Simulation summary

NiMoO₄ in Cmcm, ↑↑↓↓
functional: HSE06 hybrid DFT
calculated band gap: 4.3 eV
experiment: NiMoO4 (C2/m): optical gap = 2.81 eV (powder, UV-Vis diffuse reflectance)

LaCuSTe in R-3m
functional: HSE06 hybrid DFT
remark: doubtful: it includes the strain energy of another functional's geometry
formation energy: -1.4 eV/atom

Sb₂InSn in P4/mmm, (001) biaxial strain, ε = -3%
functional: HSE06 hybrid DFT
calculated band gap: 0.0 eV

BiAs₂Te₃ in P3̄m1
functional: SCAN+rVV10
formation energy: 0.0 eV/atom

Sc₄RhAu₂Ga in R3̄m, at a pressure of 4.5 GPa
functional: PET-MAD-S 1.6 (machine-learned potential)
volume: 18 Å³/atom

AlW₅ in C2/m
functional: HSE12s
density of states within about 0.2 eV of the Fermi level: 0.438 states/eV per atom

La2Al2Pb3Ge in P3m1, -0.8% uniaxial strain along [11-20]
functional: GGA-PBEsol
density of states within about 0.2 eV of the Fermi level: 0.550 states/eV per atom
energy relative to the unstrained cell: 0.166 meV/atom
uniaxial stress, positive in tension: -0.284 GPa

C₁₈H₈B₂N₄O₄ in P1̄, at a pressure of 2 GPa
functional: rVV10
lowest optical phonon at the zone centre (negative if imaginary): 41.89 cm⁻¹